| Formula | Space group | System | Theory | Result |
|---|---|---|---|---|
| iridium indium boride Ir3InB | Pm-3m, #221 | neutral missing B atom (v_B), 40-atom supercell, elemental reference states | r2SCAN | formation energy 0.13 eV |
| cesium technetium fluoride CsTcF6 | R-3m, #166 | - | vdW-DF-C09 | atomic volume 17.1 A^3/atom |